Simulation summary

TiO₂ in the rutile structure with W on 1 of the Ti sites and N on 2 of the O sites in 8 formula units, minimum-energy arrangement among those tried, cell and ions relaxed to zero stress, Cm, a ≤ b along the undistorted rutile axes, single-domain state, fixed cell, 0 K; r2SCAN+rVV10 with PBEsol's Born charges and ε∞ (remark: this method missed its lab check; the cell is polar, so this may be a frozen ferroelectric's response; undoped rutile TiO2 comes out much too soft); orientationally averaged static dielectric constant: 206; static dielectric constant along a: 212; b-axis static k value: 212; c-axis static κ: 192
t-HfO₂ (110) slab in vacuum (P42/nmc, 6 cation layers), indexed with a = 3.6 Å, b = 3.6 Å, c = 5.2 Å, 1 × (O → 2 F) per 26 Å² surface cell on each side; r2SCAN+rVV10 (remark: not checked against measurements; it may have no barrier to the lower form; only metastable); interlayer relaxation between cation layers 1 and 2 relative to the bulk (numbered from the surface with the higher vacuum level): 2.4 %; interlayer relaxation between cation layers 2 and 3 relative to the bulk (numbered from the surface with the higher vacuum level): 0.1 %; interlayer relaxation between cation layers 3 and 4 relative to the bulk (numbered from the surface with the higher vacuum level): 0.5 %; interlayer relaxation between cation layers 4 and 5 relative to the bulk (numbered from the surface with the higher vacuum level): -0.3 %; interlayer relaxation between cation layers 5 and 6 relative to the bulk (numbered from the surface with the higher vacuum level): 2.7 %
heavily beryllium-doped GaN (P63mc, 2.78% of the gallium replaced, 1.2×10²¹ dopant atoms/cm³), periodic dopants in charge state q = 0, undoped lattice parameters from r2SCAN, w/o SOC; HSE06 on r2SCAN geometries (remark: not checked against measurements); free holes per dopant: 1; computed band gap of the pristine host: 3.199 eV
p(2×1)-O/Mo(110) (0.5 ML, threefold hollow), surface Mo atom (bonded to O and 10 Mo, and to Cl of the adsorbate; 1.1 Å below the adsorbate-free surface's top heavy atom; one of 5 alike) beside reacted MoCl5 (split into Cl4Mo (on Mo and O) and Cl (on Mo)), adsorbate coverage of 0.89 per nm²; r2SCAN on r2SCAN+rVV10 geometries (remark: other products may be lower); Mo Bader charge (ground state): 0.43 e; final-state Bader charge of Mo, including the core-hole charge: 0.00 e; range of initial-state Mo 3d5/2 core-level shifts among like atoms (max − min): 0.21 eV
elementary step CHNH* + * → CH* + NH* on Si-terminated Mo₅Si₃(110); rev-vdW-DF2 (remark: this method missed its lab check); energy barrier for the surface reaction from the adsorbed initial state: 0.99 eV
N_O in amorphous In-Zn oxide (In:Zn = 1:3), in place of an O atom that was bonded to four Zn atoms at 1.92, 1.96, 1.99 and 2.02 Å; HSE06 (remark: a learned potential made the glass; not checked against measurements, and a related check on crystals missed; the RPA puts such levels lower in energy; one site in one model); transition level ε(+/−) measured down from the CBM: 0.19 eV
the reaction SiH3OC(CH3)(CHC(CH3)(O))* → acac* + SiH3* on Si-terminated MnP-type RhSi(011) (axes b < a < c), acac: acetylacetonate; RPBE//rev-vdW-DF2 (remark: DFT didn't follow the whole path); transition-state energy referenced to the vapor-phase reactant: 0.58 eV
antiparallel bilayer HfSe₂ sliding from AbC AcB to AbC BaC stacking, biaxial strain of -2%, stacking sequence read from the bottom up, capital letters denote anions; r2SCAN+rVV10 (remark: not checked against measurements); τ_max for interlayer sliding: 253 MPa; 2D elastic coefficient C11 for an individual layer: 89.0 N/m; 2D elastic coefficient C12 for an individual layer: 19.3 N/m
amorphous In-Ga-Zn oxide (In:Ga:Zn = 3:1:2), In atom (bonded to 5 O; 3.64 Å from the defect) at interstitial H (charge -1; as H on metal; nearest metals Zn at 1.8 Å, In at 1.8 Å, Ga at 2.3 Å, Zn at 2.6 Å and In at 3.5 Å); LAK on r2SCAN geometries (remark: such values missed their lab check, which had only other elements; a learned potential made the glass; usually not the lowest form at this charge); ¹¹⁵In quadrupolar coupling constant C_Q: -279 MHz
amorphous WO₃ with 4.1 OH/nm² (model of the native oxide on W), reaction O-H* + Ru(C6H6)(chd) → O-Ru(chd)(C6H6·H)* (Ru(C6H6)(chd) = (benzene)(1,3-cyclohexadiene)ruthenium), 1.46 nm² slab cell, gas phase at 10 Pa; transition-state theory on rev-vdW-DF2//r2SCAN+rVV10 (remark: this method missed its lab check on sticking probabilities; a lower path may exist; one patch of a glass that a learned potential made; the product can fall back, so it assumes a further step that takes 1 s; with estimated vibrations); log10 of the net rate per site in s⁻¹ at 150 °C, for this reaction in the absence of competing ones: -8.6; log10 of the net rate per site in s⁻¹ at 250 °C, for this reaction in the absence of competing ones: -9.9; log10 of the net rate per site in s⁻¹ at 350 °C, for this reaction in the absence of competing ones: -10.8; log10 of the net rate per site in s⁻¹ at 450 °C, for this reaction in the absence of competing ones: -11.4
rhombohedral lithium niobate in R3c, arsenic-for-niobium substitution (AsNb); HSE06; lowest stable charge state q: -2 e
Kr–Ag pair (neutral atoms, isolated), head-on approach along the lowest potential curve found, at the stated c.m. energy; scalar-relativistic MP2 (remark: not checked against measurements; less sure, as one determinant describes the pair poorly); internuclear separation at closest approach for E = 1000 eV: 0.665 Å
a free-standing (-101) film of 8 cation layers cut from monoclinic (P21/c) ZrO2, at +3% biaxial strain, bare; HSE06 on r2SCAN+rVV10 geometries (remark: not checked against measurements; the k-mesh can miss a band edge); electron affinity E_vac − E_C (bulk E_C, avg. of both faces): 1.90 eV
the aqueous cleavage of the Si-C bond of Si(OH)3-C(SiH3)3 (a cluster model of SiC or SiCO) by OH⁻, 3 further explicit waters, etchant at 1 mol/L, associative path; r2SCAN-D4/SMD//B3LYP-D4 (remark: this method missed its lab check); ΔG of the reactant complex vs. separated reactants (25 °C): -26.1 kJ mol⁻¹; Gibbs energy of activation Δ‡G for TS1 measured from the isolated reactants (formation of the Si-O bond, 25 °C): 36.3 kJ mol⁻¹; ΔG(INT) vs. separated reactants (adduct, 25 °C): 17.6 kJ mol⁻¹; G_rel(TS2) at 25 °C (Si–C bond rupture and H transfer, separated reactants = 0): 39.8 kJ mol⁻¹; G_rel of the product complex (25 °C, reference: infinitely separated reactants): -86.6 kJ mol⁻¹
bare Ru(0001), reaction HfCl4 → HfCl3* + Cl* at a full inhibitor layer of 2,2,6,6-tetramethyl-3,5-heptanedione (enol) (bound by Hthd → C11H19O2* + ½ H2; 1.9 per nm²), 1.57 nm² cell; r2SCAN+rVV10 (remark: other bonds change too; the inhibitors move aside, over an unknown barrier); d(Hf–Cl) of the reacting pair at the TS: 3.33 Å; d(Hf–Ru) of the reacting pair at the TS: 3.28 Å; d(Cl–Ru) of the reacting pair at the TS: 3.41 Å
Cu(111): SiH₃OC(CH₃)(CHC(CH₃)(O))* -> SiH₂OC(CH₃)(CHC(CH₃)(O))* + H*; RPBE//rev-vdW-DF2 (remark: it probably has a faster way to split); transition-state energy referenced to the vapor-phase reactant: 0.93 eV
gaseous SiMe3(CH2tBu), name: trimethyl(neopentyl)silane; ωB97X-D3(BJ); minimum center–ligand bond length r(Si–C): 1.877 Å; largest Si–C separation between centre and ligand: 1.888 Å; minimum bond angle θ(C–Si–C): 106 degrees; maximum bond angle θ(C-Si-C): 115 degrees
ClF₃ adsorbed at the bare (010) face of β-Ga₂O₃, molecularly adsorbed at 0.73 per nm²; r2SCAN+rVV10 (remark: the surface is metastable, as it has a lower form; at best metastable, as a reacted form is lower in r2SCAN+rVV10); energy cost of deforming the surface to its adsorbed geometry: 0.41 eV; ΔE_def of the adsorbate: 0.22 eV; adsorbate-slab interaction energy, excluding deformation energies: -1.97 eV; ΔE_c,nl on adsorption (nonlocal dispersion term): -0.31 eV; ΔZPE of adsorption: 0.03 eV; ω_max of the adsorbate (harmonic): 641 cm⁻¹
a-InGaZnO (In:Ga:Zn = 1:1:4), In atom (bonded to 5 O at 2.06 to 2.18 Å), pristine structure from quench run 1; LAK on r2SCAN geometries (remark: such values missed their lab check, which had only other elements; a learned potential made the glass); ¹¹⁵In quadrupolar coupling constant C_Q: 87 MHz
interstitial Ni solute atom in organically modified silicate glass (SiCOH) with two methyl groups to every three Si, net charge 0, mean of per-cell minimum-energy sites; r2SCAN (remark: not checked against measurements; the glass is a bond-switching model); solution energy with respect to elemental bulk Ni: 2.84 eV; E_sol (ref. free Ni atom): -1.75 eV
regular Si-N bond near the interface of nitrided SiO2 on Si(001), 1.5 Å into the amorphous SiO2 from interface 1, total charge 0, reaction: Si-N + H2O → Si-OH + H-N; HSE06 (remark: one path at one site in one model; not checked against measurements); forward activation energy: 1.24 eV; reverse barrier: 1.01 eV; ΔE = E_final − E_initial: 0.23 eV
Al-doped m-HfO₂ (P21/c, 12.5% cation substitution, 3.12% of O sites vacant for charge compensation, dopants filling successive cation planes normal to the polar-phase c axis), Hf₂₈Al₄O₆₂ cell at its equilibrium lattice parameters; r2SCAN+rVV10; average Bader charge of Al: 2.59 e; average Bader charge of Hf: 2.72 e; average Bader charge of O: -1.40 e
gaseous InCl2(NC4H8), name: dichloro(pyrrolidino)indium; ωB97M-V//ωB97X-D3(BJ) (remark: the ion is at best metastable); ΔE_relax (cation, neutral geometry → cation geometry): -0.72 eV
an antiparallel bilayer of PtSe2 in AbC CbA stacking, under a vertical pressure of 8 GPa, sites lettered from the bottom, anions in capitals; HSE06-D3(BJ) on r2SCAN+rVV10 geometries (remark: not checked against measurements; sensitive to the layer spacing, which this method didn't relax); relative enthalpy H_rel (reference: AbC AcB stacking): 720.86 meV per unit cell